First-principles data

Within rev-vdW-DF2, the reaction Rh(C2H4)2(acac)* → Rh(C2H4)(acac)* + C2H4* on Rh(111) precovered with 15.9 Zn per nm² (1.57 nm² cell, acac: acetylacetonate) (remark: this method missed its lab check on clean surfaces' barriers; it binds differently on the clean surface; the clean surface's value is doubtful) is found to have a TS energy shift, covered minus clean surface, gas-referenced of 1.98 eV.
the reaction Ir(CH2CHCHCH2)(Cp)* → Ir(CH2CHCCH2)(Cp)* + H* on Ir(211) precovered with 5.5 H per nm² (1.82 nm² cell) was studied in optB88-vdW//rev-vdW-DF2 (remark: the same calculation in rev-vdW-DF2 missed its lab check on clean surfaces' barriers; the clean surface was searched harder than the layer; it binds differently on the clean surface), where its TS energy shift, covered minus clean surface, gas-referenced equals 1.67 eV.
Within r2SCAN+rVV10//rev-vdW-DF2, the reaction MoHCp(CO)3* + O* → MoHCp(CO)2* + CO2* on Mo(110) precovered with 11.4 O per nm² (lateral cell area: 1.75 nm²) (remark: the same calculation in rev-vdW-DF2 missed its lab check on clean surfaces' barriers; the layer has a lower arrangement that the search missed; the barrier may be far too high, as the path may not begin at the reactant's lowest pose; the layer rearranges into a higher form than its reference, and a lower one may exist; the clean surface's cell may differ in width; the clean surface's value is doubtful) is found to have a TS energy shift, covered minus clean surface, gas-referenced of 4.55 eV.
the reaction Ru(Me-amd)2(CO)2* → Ru(Me-amd)(CO)2* + Me-amd* on Ru(0001) precovered with 15.7 Zn per nm² (1.59 nm² cell, Me-amd: N,N'-dimethylacetamidinate) was studied in optB88-vdW//rev-vdW-DF2 (remark: the same calculation in rev-vdW-DF2 missed its lab check on clean surfaces' barriers; the clean surface was searched harder than the layer; DFT didn't follow the whole path; it binds differently on the clean surface), where its TS energy shift, covered minus clean surface, gas-referenced equals 4.11 eV.